First-principles data

α-cristobalite SiO<sub>2</sub>(101) with a single-silanol density of 4.9 nm⁻², reaction In-O-H* + Sn(NMe2)4 → In-O-Sn(NMe2)3* + HNMe2 (next cycle's ligand exchange; following O-H* + InMe3 → O-InMe2* + CH4 and then O-InMe2* + H2O → O-InMe(OH)* + CH4 and then O-InMe(OH)* + H2O → O-In(OH)2* + CH4; the grafted In is bonded to one O and one OH of the surface), 1.63 nm² supercell by r²SCAN+rVV10 (remark: not checked against measurements; the starting surface has a lower form) -> adsorption energy before reaction (negative if bound) -2.29 eV, reaction energy (from the separated reactants to the separated products) -1.52 eV, reaction energy (from the separated reactants to the separated products, at the best site found) -1.58 eV, reaction energy (from the separated reactants to the adsorbed products, before desorption) -2.32 eV, desorption energy of the gaseous product 0.79 eV